a-SnO2, reaction Sn-O + H2O → Sn-OH + H-O of one molecule with one Sn-O bond, reactant complex, one 1.97 Å Sn–O bond chosen for a low-energy product, attacked Sn bonded to 5 O, leaving O bonded to 2 Sn at 142° to the reacting bond by r²SCAN+rVV10 (remark: a learned potential made the glass; other bonds change too) => distance from the attacked Sn to the leaving O 1.97 Å, distance from the attacked Sn to the molecule's O 2.45 Å, distance from the molecule's O to the transferred H 0.99 Å, distance from the leaving O to the transferred H 2.75 Å
a-ZnSnO3, reaction Sn-O + HF → Sn-F + H-O of one molecule with one Sn-O bond, after reaction at one 2.05 Å bond chosen for a low-lying TS, a site with 6 O neighbors on the attacked Sn and 3 Sn on the leaving O, at 109° and 144° to the bond by r²SCAN+rVV10 (remark: a learned potential made the glass; other bonds change too; the attacked bond doesn't fully break) => distance from the attacked Sn to the leaving O 2.19 Å, distance from the attacked Sn to the molecule's F 2.52 Å, distance from the molecule's F to the transferred H 1.84 Å, distance from the leaving O to the transferred H 1.00 Å